Simulation summary

Rh1 Sn1 Th1 (space group P-62m, #189) by PBEsol+SOC → maximum phonon energy 26 meV
perovskite BiRhO3, holes by HSE06+SOC → thermoelectric power at room temperature and a carrier density of 1e+18 cm⁻³ 683 μV K⁻¹, thermoelectric power at room temperature and a carrier density of 1e+19 cm⁻³ 485 μV K⁻¹, thermoelectric power at room temperature and a carrier density of 1e+20 cm⁻³ 289 μV K⁻¹, thermoelectric power at room temperature and a carrier density of 1e+21 cm⁻³ 109 μV K⁻¹
Ba1 Na1 P1 (space group P-62m, #189), T/K = 600 by r2SCAN+rVV10 → 50% thermal conductivity accumulation frequency at 100 nm grain size 47 cm-1, 90% thermal conductivity accumulation frequency at 100 nm grain size 144 cm-1
Ba1 Ir1 Mn1 O6 (space group P312, #149) by r2SCAN+U and HSE06 → clamped-ion dielectric permittivity ε(∞) 5.74, ionic dielectric constant 9.52, refractive index (RI) 2.40, birefringence Δn 0.694, electronic zero-frequency reflectivity R(0) 0.169, αe 19.0 Å³ per formula unit
francisite-type ErCu3O2(SeO3)2Cl, T/K = 300 by r²SCAN → 50% thermal conductivity accumulation frequency at 100 nm grain size 90 cm-1, 90% thermal conductivity accumulation frequency at 100 nm grain size 330 cm-1
Br5 Sn2 Tl1 (space group I4/mcm, #140) by r2SCAN+rVV10 → phonon free energy at 50 K 12 meV atom⁻¹, phonon free energy at 100 K 1 meV atom⁻¹, phonon free energy at 200 K -36 meV atom⁻¹, phonon free energy at 298 K -86 meV atom⁻¹, phonon free energy at 600 K -282 meV atom⁻¹, phonon free energy at 1000 K -603 meV atom⁻¹
Pd5 Sc4 Y1 (space group P4/mmm, #123) by r²SCAN → Drude plasma frequency in the a direction 6.2 eV, ħω_p,c 3.1 eV
Ga2 Te3 (space group I41md, #109) by r2SCAN+rVV10 → phonon free energy at 50 K 21 meV atom⁻¹, phonon free energy at 100 K 14 meV atom⁻¹, phonon free energy at 200 K -15 meV atom⁻¹, phonon free energy at 298 K -54 meV atom⁻¹, phonon free energy at 600 K -220 meV atom⁻¹, phonon free energy at 1000 K -500 meV atom⁻¹
Ge1 Te2 (space group I-42d, #122) by r2SCAN+rVV10 and r2SCAN → frequency of the strongest IR mode 216 cm-1, integrated intensity of the strongest infrared absorption band 177 km/mol, infrared intensity sum 357 km/mol, highest polar longitudinal optical phonon frequency 242 cm-1
Nd1 O6 Sr2 Ta1 (space group P21/c, #14), holes by HSE06 (remark: The holes are so heavy that they may hop rather than move in bands, which the calculation assumes) → (PF/τ)_max (300 K) 17 ×10¹⁰ W/(m K² s), (PF/τ)_max (600 K) 21 ×10¹⁰ W/(m K² s), (PF/τ)_max (900 K) 23 ×10¹⁰ W/(m K² s)
Al1 B6 O18 Sc1 Sr6 (space group R-3, #148), holes by HSE06+SOC (remark: The holes are so heavy that they may hop rather than move in bands, which the calculation assumes) → thermoelectric power at room temperature and a carrier density of 1e+18 cm⁻³ 791 μV K⁻¹, thermoelectric power at room temperature and a carrier density of 1e+19 cm⁻³ 592 μV K⁻¹, thermoelectric power at room temperature and a carrier density of 1e+20 cm⁻³ 394 μV K⁻¹, thermoelectric power at room temperature and a carrier density of 1e+21 cm⁻³ 196 μV K⁻¹
Al1 Cr1 Mg1 O4 (space group Imma, #74), T/K = 300 by r2SCAN+U → heat-carrier mean free path (median) 130 nm, median vg (heat carriers) 5.1 km s⁻¹, thermal-conductivity-weighted median phonon lifetime 25 ps
NbVO4 (space group Cmm2) by r2SCAN+U and HSE06 → frequency of the strongest IR mode 495 cm-1, integrated intensity of the strongest infrared absorption band 2099 km/mol, infrared intensity sum 9735 km/mol, highest polar longitudinal optical phonon frequency 822 cm-1
Rb2CuCr4O14·2H2O (space group P-1, #2) by r²SCAN → average frequency weighted by the Rb partial VDOS 71 cm-1, average frequency weighted by the Cu partial VDOS 193 cm-1, average frequency weighted by the Cr partial VDOS 431 cm-1, average frequency weighted by the O partial VDOS 431 cm-1, average frequency weighted by the H partial VDOS 1662 cm-1
Zn(AsF6)F (space group Imma) by r²SCAN → rms displacement of Zn along the a axis at 298 K 0.087 Å, rms displacement of Zn along the b axis at 298 K 0.122 Å, rms displacement of Zn along c at 298 K 0.145 Å, rms displacement of As along the a axis at 298 K 0.114 Å, rms displacement of As along the b axis at 298 K 0.123 Å, rms displacement of As along c at 298 K 0.144 Å
K2 Li14 O14 Zr3 (space group Immm, #71) by r²SCAN → clamped-ion dielectric permittivity ε(∞) 3.12, ionic dielectric constant 8.86, refractive index (RI) 1.77, birefringence Δn 0.045, electronic zero-frequency reflectivity R(0) 0.077, αe 34.7 Å³ per formula unit
F1 H1 O1 Zn1 (space group Pnma, #62) by r²SCAN → rms displacement of H along the a axis at 298 K 0.184 Å, rms displacement of H along the b axis at 298 K 0.173 Å, rms displacement of H along c at 298 K 0.116 Å, rms displacement of F along the a axis at 298 K 0.100 Å, rms displacement of F along the b axis at 298 K 0.106 Å, rms displacement of F along c at 298 K 0.108 Å
PbTcO3 (space group Fd-3m) by r²SCAN → dω_max/dP 7.1 cm-1/GPa, mode Grüneisen parameter of the highest-frequency phonon 1.73, minimum Grüneisen coefficient of vibrational modes with wavenumbers of at least 50 cm-1 0.21, B0 162 GPa
Al2 Ge1 Se1 (space group I-42d, #122) by r²SCAN → cV(298 K) 0.435 J g⁻¹ K⁻¹
Bi1 Fe1 In2 O6 (space group R3, #146), T/K = 300 by r2SCAN+U → a-axis phonon thermal conductivity κph 4.3 W m-1 K-1, lattice thermal conductivity along the b axis 4.3 W m-1 K-1, c-axis lattice thermal conductivity 3.9 W m-1 K-1
Be2 N2 Sr1 (space group I4/mcm, #140) by r²SCAN (remark: without LO-TO splitting) → maximum zone-center phonon frequency (no LO-TO splitting) 1045 cm-1
Ga4 Sb2 Sn1 Te1 (space group I-42m, #121), T/K = 300 by r2SCAN+rVV10 → frequency ω at which the normalized cumulative κL reaches 50% 33 cm-1, frequency ω at which the normalized cumulative κL reaches 90% 84 cm-1
TaNbO5 (space group Cc) by r²SCAN → maximum longitudinal piezoelectric modulus e 3.47 C m⁻², maximum longitudinal piezoelectric coefficient d33* 49.8 pC/N, max. piezo charge constant d (shear mode) 75.7 pC/N, abs(dh) 31.2 pC/N, maximum g33 over all directions 114 mV m/N, largest squared electromechanical coupling coefficient for thickness vibration 33.9 %
In2 S1 Te2 (space group I41md, #109), holes by r2SCAN+SOC → thermoelectric power at room temperature and a carrier density of 1e+18 cm⁻³ 475 μV K⁻¹, thermoelectric power at room temperature and a carrier density of 1e+19 cm⁻³ 290 μV K⁻¹, thermoelectric power at room temperature and a carrier density of 1e+20 cm⁻³ 158 μV K⁻¹, thermoelectric power at room temperature and a carrier density of 1e+21 cm⁻³ 64 μV K⁻¹
Nb2PtSe2S4 (space group C2/m), at 300 K by r2SCAN+rVV10 → percentage ratio of third-order to harmonic forces under classical thermal sampling 15, four-phonon scattering as a percentage of all scattering of heat-carrying phonons 9, percentage contribution of tunneling to thermal conductivity 1
F2 K1 N1 O1 (space group Pnma, #62), electrons by r2SCAN+SOC (remark: The electrons are so heavy that they may hop rather than move in bands, which the calculation assumes) → thermoelectric power at 600 K and a carrier density of 1e+18 cm⁻³ -808 μV K⁻¹, thermoelectric power at 600 K and a carrier density of 1e+19 cm⁻³ -610 μV K⁻¹, thermoelectric power at 600 K and a carrier density of 1e+20 cm⁻³ -411 μV K⁻¹, thermoelectric power at 600 K and a carrier density of 1e+21 cm⁻³ -213 μV K⁻¹
O3 Sc1 Y1 (space group Ibca, #73) by r²SCAN → % change in a per 1% change in cell volume 0.36, Δb/b (%) per 1% ΔV/V 0.32, Δc/c (%) per 1% ΔV/V 0.32
Al1 B1 Ba1 F2 O3 (space group P-62c, #190) by r²SCAN → 1D u_rms(Ba) at 298 K 0.088 Å, 1D u_rms(Al) at 298 K 0.076 Å, 1D u_rms(B) at 298 K 0.078 Å, 1D u_rms(O) at 298 K 0.092 Å, 1D u_rms(F) at 298 K 0.111 Å
SnGe3Te4 (space group Pmn21), holes by HSE06+SOC → thermoelectric power at room temperature and a carrier density of 1e+18 cm⁻³ 434 μV K⁻¹, thermoelectric power at room temperature and a carrier density of 1e+19 cm⁻³ 249 μV K⁻¹, thermoelectric power at room temperature and a carrier density of 1e+20 cm⁻³ 111 μV K⁻¹, thermoelectric power at room temperature and a carrier density of 1e+21 cm⁻³ 45 μV K⁻¹
Hf3 O8 Zr1 (space group P-1, #2) by r²SCAN → E_hull 0.0 meV atom⁻¹, E_coh 7.75 eV per atom, density 9.00 g/cm³, ΔHf (incl. SOC) -3.783 eV per atom
Ca1 F10 Ti2 (space group C2, #5) by HSE06 → clamped-ion dielectric permittivity ε(∞) 2.09, refractive index (RI) 1.44, birefringence Δn 0.018, electronic zero-frequency reflectivity R(0) 0.033, αe 13.0 Å³ per formula unit
Er4Ni2InGe4 (space group C2/m) by r²SCAN → unscreened plasma energy ħω_pl 2.6 eV, ⟨v_F²⟩^(1/2) 0.42 ×10⁶ m/s, density of states at the Fermi level for both spins 0.28 per eV per atom, total e–ph coupling constant 0.27, electron–phonon transport coupling constant λtr 0.27, λtr-weighted median phonon energy 13 meV